When As₂TeSe₂ (R3̄m) is calculated with r²SCAN+rVV10, the E_above_hull is 72 meV atom⁻¹, the crystal binding energy relative to isolated atoms is 2.83 eV atom⁻¹, the crystal density is 5.87 g/cm^3 and the formation energy with SOC is -0.018 eV atom⁻¹.

When Mn₃O₂F₄ (C2) is calculated with r²SCAN+U, the E_above_hull is 39 meV atom⁻¹ and the crystal density is 4.35 g/cm^3.